Computed values

- AgHSe (space group Aem2), +3% biaxial (100) strain at constant perpendicular cell length: rVV10 calculated E_g (direct) 1.622 eV
- Au2N2C2SO (space group Pm), +3% biaxial strain in the (001) plane: TPSSh calculated E_g (direct) 3.121 eV
- Rb3AuSeS (space group R3c), lattice parameters set to K3AuSeS values: HSE06 calculated E_g (direct) 3.372 eV
- Zn3HgS3Te (space group Pmm2), on the lattice of Cd3HgS3Te: HSE06 calculated E_g (direct) 0.704 eV
- AlNbO4 (space group Cmmm): TM calculated E_g (direct) 1.442 eV
- Si2N2O (space group Cmc21): DD-r²SCANH calculated E_g (direct) 8.012 eV
- Ca2Bi2O7 (space group C2/m): M05 calculated E_g (direct) 3.748 eV
- Mg3ZnS2Te2 (space group R3m): HSE06 calculated E_g (direct) 2.303 eV
- AlBN2 (space group Pmn21): HSE06 calculated E_g (direct) 6.039 eV
- Zr2SnS2Se4 (space group P3m1): HISS calculated E_g (direct) 2.030 eV
- Ba3Ti2O7 (space group Fmm2): RS-DDH+SOC calculated E_g (direct) 4.377 eV
- RbY2CsS4 (space group P-6m2): DD-r²SCANH calculated E_g (direct) 4.718 eV